Calculated properties

We ran r2SCAN on brittle cleavage on a (111) plane containing an interstitial hydrogen layer in Al [Fm-3m] (3.63 H per nm² or 1 per 4 primitive cells of the plane, neutral cell, cut between atomic planes 2.30 Å apart) (remark: not checked against measurements) and found that its W_sep(with H) − W_sep(pure) per H atom for rigid cleavage is -0.55 eV, its maximum traction under rigid separation is 11.2 GPa and its relative change in peak traction with respect to the pure crystal is -17.6 %.